Simulation summary

Ge dangling bond (backed by two Si and one Ge) with B in place of the Ge near the interface of SiO2 on relaxed Si0.25Ge0.75(001), in the Si0.25Ge0.75, 1.4 Å away from interface 1 | r²SCAN (remark: one site in one model; shallow levels aren't counted) | thermodynamically stable charge state for E_F at the Si0.25Ge0.75 valence band maximum 0.00 e | equilibrium charge state with E_F at the conduction band edge of Si0.25Ge0.75 -1 e